{"compound": "Li4OBrI", "space_group": "I4mm, no. 107", "method": "PBEsol", "θD from the mean sound velocity [K]": 301.2}
{"compound": "TiCu2Ga", "space_group": "P4/mmm", "method": "HSE06", "remark": "doubtful: it relaxed to a cell whose proportions differ from the given one's by over 8%", "θD from the mean sound velocity [K]": 345.8}
{"compound": "Sn2GeSeS2", "space_group": "Cm", "method": "PET-MAD-S 1.6 (machine-learned potential)", "remark": "doubtful: it relaxed to a cell whose proportions differ from the given one's by over 8%", "θD from the mean sound velocity [K]": 197.9}
{"compound": "KAlS2", "space_group": "I-4m2", "method": "PBEsol", "θD from the mean sound velocity [K]": 367.2}
{"compound": "YZrSb2", "space_group": "R-3m, no. 166", "method": "PBEsol", "θD from the mean sound velocity [K]": 276.3}
{"compound": "Ca2ZnNi2", "space_group": "Immm", "method": "PBEsol", "θD from the mean sound velocity [K]": 324.1}
{"compound": "ScGa4AlN6", "space_group": "P3m1, no. 156", "method": "PBEsol", "θD from the mean sound velocity [K]": 595.5}
{"compound": "ZnIn2PbCl6", "space_group": "R3", "method": "PBEsol", "θD from the mean sound velocity [K]": 114.4}
{"compound": "Ag3TaSSe3", "space_group": "R3m, no. 160", "method": "rev-vdW-DF2", "θD from the mean sound velocity [K]": 138.2}
{"compound": "Ga3AlP2Sb2", "space_group": "P3m1", "method": "PBEsol", "θD from the mean sound velocity [K]": 314.6}
{"compound": "MgBe2ZnS4", "space_group": "P-42m, no. 111", "method": "PBEsol", "θD from the mean sound velocity [K]": 467.3}
{"compound": "Al3PAsSb", "space_group": "C222", "method": "PET-OMat-S (machine-learned potential)", "θD from the mean sound velocity [K]": 366.2}